Simulation summary

Cu3Ge in Pm-3m by the RPA on the rivals' mixture (on r2SCAN's orbitals) → RPA energy with respect to decomposition products 11 meV atom⁻¹
Sm2RhAl4Ge2 in I4/mmm, (001) surface by r2SCAN → ΔE_OH* (r2SCAN) -1.81 eV, Ead of Cl using r²SCAN -2.71 eV, atomic chlorine adsorption energy minus OH adsorption energy from the r²SCAN meta-GGA -0.908 eV
TiSn7O16 in Immm, F in an interstitial position by the study of a defect (r2SCAN, against HSE06's band edges) → defect formation enthalpy at mid-gap EF under the growth conditions most favourable to the defect 2.79 eV, formation energy of the interstitial with the Fermi level at midgap, referenced to the pure element 0.10 eV
Ta2NbCo9 in R-3m by r2SCAN → magnetic moment 0.47 μB/atom
ZrTaN in P4/nmm, (001) surface by r2SCAN → surface formation energy 1.42 J/m^2
Ni3O(OH)4 in C2/m by r2SCAN+U → calculated smallest direct band-gap energy Eg,dir 3.01 eV
AlSbSe3 in Cmc21 by r2SCAN+rVV10 → magnetic moment 0.00 μB/atom
Cu2HgSnTeS3 in Cm by r2SCAN → magnetic moment 0.00 μB/atom
Ag2Ga2TeSe3 in C2, neutral Ag vacancy, silver-rich environment by r2SCAN → ΔEf 0.59 eV
Ca3Pd2Pb2 in Pbcm by r2SCAN → volume 25.6 Å³/atom
Tb11Ni4In9 in Cmmm, (100) surface, no spin by r2SCAN → surface formation energy 1.23 J/m^2
elpasolite Cs2NaScF6 in Fm-3m, (111) surface by r2SCAN+rVV10 (remark: about 1.7 eV more on a face of like energy) → EA (semi-local DFT) -0.73 eV, E_vac − E_VBM (semilocal DFT) 6.95 eV
KFeTi3O8 in Cm by r2SCAN+U → magnetic moment 0.00 μB/atom
SrTa2O6 in Pnma, H in an interstitial position by the study of a defect (r2SCAN, against HSE06's band edges) → defect formation enthalpy at mid-gap EF under the growth conditions most favourable to the defect -0.34 eV
Nb2Te3 in C2/m by r2SCAN+rVV10 → bulk elastic modulus 55 GPa
monoclinic GeP, N in an interstitial position by the study of a defect (r2SCAN+rVV10, against HSE06's band edges) → defect formation enthalpy at mid-gap EF under the growth conditions most favourable to the defect 2.28 eV, formation energy of the interstitial with the Fermi level at midgap, referenced to the pure element 1.25 eV
LaPt3As in P4/nmm, (201) surface by r2SCAN+rVV10 → vacuum work function 4.23 eV
Ruddlesden–Popper Sr3Ti2O7 in I4/mmm, neutral O vacancy by r2SCAN → M_tot(with vacancy) − M_tot(pristine) 0.00 μ_B
cubic double perovskite Ba2CaMoO6, (100) surface by r2SCAN (remark: from the mean of two faces 1.0 eV apart; about 0.4 eV more on a face of like energy) → E_vac − E_VBM (semilocal DFT) 5.18 eV, EA (semi-local DFT) 2.68 eV
BaSnSb2 in P21/m by r2SCAN+rVV10 → density ρ 6.04 g/cm3, energy above the convex hull of competing phases 16 meV atom⁻¹, atomization energy per atom 3.49 eV per atom, N(EF) 0.04 per eV per atom
Ti6AuZn in Pm-3 by r2SCAN+rVV10 → equilibrium crystal shape (ECS) elongation 1, flatness of the crystal's equilibrium form 1, mean surface energy of the equilibrium morphology 2.26 J/m^2, nanoparticle formation energy (size 5 nm) 0.028 eV per atom, equilibrium crystal shape (ECS) sphericity Ψ 0.97
SnBrCl in Pnma by evGW0 from r2SCAN → minimum vertical QP gap in eigenvalue-only self-consistent GW with fixed W (evGW0) 4.30 eV
NiAsO3 in P1, (11-1) surface by r2SCAN (remark: may be polar) → surface formation energy 0.85 J/m^2
cubic perovskite SrTaO3 in Pm-3m, (210) surface by r2SCAN → surface formation energy 1.17 J/m^2